{"formula": "NiOF3", "sg": "C2/m, No. 12", "case": "-0.8% uniaxial strain parallel to [010]", "xc": "rVV10", "net magnetization [μB/atom]": 0.40}
{"formula": "FePd6Co", "sg": "P4/mmm, No. 123", "xc": "DFT (LDA)", "net magnetization [μB/atom]": 0.88}
{"formula": "C14H8Fe2N6O4S4", "sg": "P-1, No. 2", "case": "at 4 GPa", "xc": "SCAN", "net magnetization [μB/atom]": 0.05}
{"formula": "oxygen (O)", "sg": "P4_2/mnm, No. 136", "xc": "DFT (r2SCAN)", "net magnetization [μB/atom]": 1.00}
{"formula": "C4H12Cl2CoN20", "sg": "P4nc, No. 104", "case": "at 16 GPa", "xc": "vdW-DF", "net magnetization [μB/atom]": 0.03}
{"formula": "ErSeI", "sg": "Pmmn", "case": "+1% biaxial strain in the (001) plane, other dimensions held", "xc": "r2SCAN+D3(BJ)", "remark": "not the ground state", "net magnetization [μB/atom]": 1.00}
{"formula": "MnCrP2", "sg": "P63/mmc", "case": "on the lattice of MnWP2", "xc": "PBEsol+SOC", "net magnetization [μB/atom]": 0.43}
{"formula": "MnNiGe4", "sg": "P4/mmm, No. 123", "xc": "BEEF-vdW", "net magnetization [μB/atom]": 0.51}
{"formula": "Fe2Pt7", "sg": "P-62m", "xc": "optPBE-vdW", "net magnetization [μB/atom]": 0.95}
{"formula": "HgMnSSe", "sg": "Cm, No. 8", "xc": "DFT (r2SCAN)", "net magnetization [μB/atom]": 1.25}
{"formula": "Fe2Pd6Au", "sg": "Fmmm, No. 69", "case": "ferromagnetic", "xc": "r2SCAN-L", "net magnetization [μB/atom]": 0.89}
{"formula": "Mn3B4", "sg": "Immm, No. 71", "case": "at 16 GPa", "xc": "rSCAN", "net magnetization [μB/atom]": 0.94}